First-principles data

## gas-phase reaction AlH3(thf) → AlH3 + THF, thf: tetrahydrofuran
a collision-limit estimate on PBE0-D3(BJ) results
remark: not checked against measurements
upper bound on log10(k∞/s⁻¹) at 200 °C: 5.4
upper bound on log10(k∞/s⁻¹) at 300 °C: 7.4
upper bound on log10(k∞/s⁻¹) at 400 °C: 8.8

## gas-phase protolysis Mo((CH3)3CN)2(N(CH3)2)2 + CH3OH → Mo((CH3)3CN)2(N(CH3)2)(CH3O) + HN(CH3)2
PW6B95-D3(BJ)//ωB97X-D3(BJ) results
remark: the same calculation in ωB97M-V missed its lab check on activation energies
H(TS) − H(separated reactants) at 298 K on the singlet (S = 0) surface: 5.8 kJ mol⁻¹

## In₂O₃ with an amorphous structure, O atom (bonded to 3 In; 3.61 Å from the defect) at an O vacancy with one H 2.5 Å away (charge -1; as H on metal; the missing O was bonded to 3 In; the metals nearest to the vacant site are In at 1.7 Å, In at 2.0 Å, In at 2.5 Å, In at 3.3 Å and In at 4.0 Å)
r2SCAN results
remark: such values missed their lab check; a learned potential made the glass; it may ionize in a larger cell; metals trap two of the electrons, and in HSE06 such forms are almost never as stable as charge +1
nuclear quadrupole coupling constant C_Q of ¹⁷O: 3.46 MHz
electric field gradient asymmetry parameter: 0.45

## cobalt disilicide in Fm3̄m, point defect Os(Co)
RPBE on r2SCAN geometries results
remark: not checked against measurements
solution energy of Os relative to bulk Os and bulk Co: 1.24 eV